{"formula": "orthorhombic Zn3Al13", "sg": "Amm2, no. 38", "xc": "r²SCAN", "Zn 3d partial density of states at the Fermi level per eV per Zn atom": 0.016, "Al 3p partial density of states at the Fermi level per eV per Al atom": 0.24}
{"formula": "orthorhombic Zr3PdS", "sg": "Cmcm, no. 63", "xc": "r²SCAN", "Zr 4d partial density of states at the Fermi level per eV per Zr atom": 0.97, "Pd 4d partial density of states at the Fermi level per eV per Pd atom": 0.27, "S 3p partial density of states at the Fermi level per eV per S atom": 0.054}
{"formula": "monoclinic YPt2Zn2", "sg": "P21/m, no. 11", "xc": "r²SCAN", "Y 4d partial density of states at the Fermi level per eV per Y atom": 0.62, "Pt 5d partial density of states at the Fermi level per eV per Pt atom": 0.18, "Zn 3d partial density of states at the Fermi level per eV per Zn atom": 0.008}
{"formula": "Sc2Rh4Ir2C", "sg": "I4/mmm", "xc": "r²SCAN", "Sc 3d partial density of states at the Fermi level per eV per Sc atom": 0.17, "Rh 4d partial density of states at the Fermi level per eV per Rh atom": 0.57, "Ir 5d partial density of states at the Fermi level per eV per Ir atom": 0.53, "C 2p partial density of states at the Fermi level per eV per C atom": 0.10}
{"formula": "monoclinic Co2SiP", "sg": "P21/c, no. 14", "xc": "r²SCAN", "Co 3d partial density of states at the Fermi level per eV per Co atom": 0.22, "Si 3p partial density of states at the Fermi level per eV per Si atom": 0.073, "P 3p partial density of states at the Fermi level per eV per P atom": 0.087}
{"formula": "trigonal LaYAu2Ge2", "sg": "P3m1, no. 156", "xc": "r²SCAN", "La 5d partial density of states at the Fermi level per eV per La atom": 0.28, "La 4f partial density of states at the Fermi level per eV per La atom": 0.036, "Y 4d partial density of states at the Fermi level per eV per Y atom": 0.31, "Au 5d partial density of states at the Fermi level per eV per Au atom": 0.022, "Ge 4s partial density of states at the Fermi level per eV per Ge atom": 0.005, "Ge 4p partial density of states at the Fermi level per eV per Ge atom": 0.067}
{"formula": "orthorhombic AgNbS3", "sg": "Cmcm, no. 63", "xc": "r²SCAN", "Ag 4d partial density of states at the Fermi level per eV per Ag atom": 0.010, "Nb 4d partial density of states at the Fermi level per eV per Nb atom": 0.046, "S 3p partial density of states at the Fermi level per eV per S atom": 0.016}
{"formula": "orthorhombic NbNi4In", "sg": "Cmcm, no. 63", "xc": "r²SCAN", "Nb 4d partial density of states at the Fermi level per eV per Nb atom": 0.27, "Ni 3d partial density of states at the Fermi level per eV per Ni atom": 0.22, "In 5s partial density of states at the Fermi level per eV per In atom": 0.020, "In 5p partial density of states at the Fermi level per eV per In atom": 0.26}
{"formula": "tetragonal CaHfIr2Al", "sg": "I-4m2, no. 119", "xc": "r²SCAN", "Ca 3d partial density of states at the Fermi level per eV per Ca atom": 0.22, "Hf 5d partial density of states at the Fermi level per eV per Hf atom": 0.57, "Ir 5d partial density of states at the Fermi level per eV per Ir atom": 0.30, "Al 3p partial density of states at the Fermi level per eV per Al atom": 0.26}
{"formula": "triclinic Mg2Ru7O18", "sg": "P-1, no. 2", "xc": "r²SCAN", "Ru 4d partial density of states at the Fermi level per eV per Ru atom": 0.33, "O 2p partial density of states at the Fermi level per eV per O atom": 0.064}
{"formula": "monoclinic Ba3Au4Sn2", "sg": "C2/m, no. 12", "xc": "r²SCAN", "Ba 5d partial density of states at the Fermi level per eV per Ba atom": 0.48, "Au 5d partial density of states at the Fermi level per eV per Au atom": 0.11, "Sn 5s partial density of states at the Fermi level per eV per Sn atom": 0.035, "Sn 5p partial density of states at the Fermi level per eV per Sn atom": 1.46}
{"formula": "CaRuPd2Ga4", "sg": "R-3m", "xc": "r²SCAN", "Ca 3d partial density of states at the Fermi level per eV per Ca atom": 0.29, "Ru 4d partial density of states at the Fermi level per eV per Ru atom": 0.56, "Pd 4d partial density of states at the Fermi level per eV per Pd atom": 0.17, "Ga 4s partial density of states at the Fermi level per eV per Ga atom": 0.032, "Ga 4p partial density of states at the Fermi level per eV per Ga atom": 0.25}
{"formula": "monoclinic NiCrTe4", "sg": "C2/m, no. 12", "xc": "r2SCAN+rVV10", "Ni 3d partial density of states at the Fermi level per eV per Ni atom": 0.26, "Cr 3d partial density of states at the Fermi level per eV per Cr atom": 0.21, "Te 5s partial density of states at the Fermi level per eV per Te atom": 0.011, "Te 5p partial density of states at the Fermi level per eV per Te atom": 0.41}
{"formula": "Mg2HfSn", "sg": "P4/mmm", "xc": "r²SCAN", "Hf 5d partial density of states at the Fermi level per eV per Hf atom": 1.08, "Sn 5s partial density of states at the Fermi level per eV per Sn atom": 0.019, "Sn 5p partial density of states at the Fermi level per eV per Sn atom": 0.22}
{"formula": "monoclinic Ca8ZnSn2", "sg": "C2/m, no. 12", "xc": "r²SCAN", "Ca 3d partial density of states at the Fermi level per eV per Ca atom": 0.36, "Zn 3d partial density of states at the Fermi level per eV per Zn atom": 0.007, "Sn 5s partial density of states at the Fermi level per eV per Sn atom": 0.006, "Sn 5p partial density of states at the Fermi level per eV per Sn atom": 0.12}
{"formula": "orthorhombic NaAg2Cl4", "sg": "Imma, no. 74", "xc": "r2SCAN+rVV10", "Ag 4d partial density of states at the Fermi level per eV per Ag atom": 0.70, "Cl 3p partial density of states at the Fermi level per eV per Cl atom": 0.50}
{"formula": "cubic ScTiRhIr", "sg": "F-43m, no. 216", "xc": "r²SCAN", "Sc 3d partial density of states at the Fermi level per eV per Sc atom": 0.32, "Ti 3d partial density of states at the Fermi level per eV per Ti atom": 1.03, "Rh 4d partial density of states at the Fermi level per eV per Rh atom": 0.89, "Ir 5d partial density of states at the Fermi level per eV per Ir atom": 0.47}
{"formula": "tetragonal ZrTi2Zn", "sg": "P4/mmm, no. 123", "xc": "r²SCAN", "Zr 4d partial density of states at the Fermi level per eV per Zr atom": 0.82, "Ti 3d partial density of states at the Fermi level per eV per Ti atom": 0.90, "Zn 3d partial density of states at the Fermi level per eV per Zn atom": 0.017}
{"formula": "Ba2Mg15Ag2", "sg": "R-3m", "xc": "r²SCAN", "Ba 5d partial density of states at the Fermi level per eV per Ba atom": 1.31, "Ag 4d partial density of states at the Fermi level per eV per Ag atom": 0.028}
{"formula": "orthorhombic TiCrCo", "sg": "Imma, no. 74", "xc": "r²SCAN", "Ti 3d partial density of states at the Fermi level per eV per Ti atom": 0.81, "Cr 3d partial density of states at the Fermi level per eV per Cr atom": 0.71, "Co 3d partial density of states at the Fermi level per eV per Co atom": 0.64}
{"formula": "tetragonal Sc5ZrCo4", "sg": "P4/mmm, no. 123", "xc": "r²SCAN", "Sc 3d partial density of states at the Fermi level per eV per Sc atom": 0.35, "Zr 4d partial density of states at the Fermi level per eV per Zr atom": 1.10, "Co 3d partial density of states at the Fermi level per eV per Co atom": 0.16}
{"formula": "CoNi12Ge3", "sg": "P4/mmm", "xc": "r²SCAN", "Co 3d partial density of states at the Fermi level per eV per Co atom": 0.62, "Ni 3d partial density of states at the Fermi level per eV per Ni atom": 0.70, "Ge 4s partial density of states at the Fermi level per eV per Ge atom": 0.018, "Ge 4p partial density of states at the Fermi level per eV per Ge atom": 0.11}
{"formula": "orthorhombic Sr2Ca6Mn7FeO24", "sg": "Amm2, no. 38", "xc": "r2SCAN+U", "Sr 4d partial density of states at the Fermi level per eV per Sr atom": 0.003, "Ca 3d partial density of states at the Fermi level per eV per Ca atom": 0.004, "Mn 3d partial density of states at the Fermi level per eV per Mn atom": 0.015, "Fe 3d partial density of states at the Fermi level per eV per Fe atom": 0.14, "O 2p partial density of states at the Fermi level per eV per O atom": 0.12}
{"formula": "Y4AuTeSe2", "sg": "P2/m", "xc": "r2SCAN+rVV10", "Y 4d partial density of states at the Fermi level per eV per Y atom": 0.78, "Au 5d partial density of states at the Fermi level per eV per Au atom": 0.059, "Te 5s partial density of states at the Fermi level per eV per Te atom": 0.005, "Te 5p partial density of states at the Fermi level per eV per Te atom": 0.087, "Se 4p partial density of states at the Fermi level per eV per Se atom": 0.086}